{"compound": "β-Ga2O3(010) contacted by Lu", "method": "r2SCAN", "interfacial energy [J/m^2]": -5.73}
{"compound": "Ge(111) contacted by PtBi2", "method": "r2SCAN", "interfacial energy [J/m^2]": 0.61}
{"compound": "6H-SiC(000-1) contacted by ZrFe2", "method": "r2SCAN", "interfacial energy [J/m^2]": 0.66}
{"compound": "InAlP2(001) contacted by NiGe", "method": "r2SCAN", "interfacial energy [J/m^2]": 0.99}